[DFT-r2SCAN] amorphous B70Al30 oxynitride with 32% N (remark: a learned potential made the glass): static dielectric constant = 5.46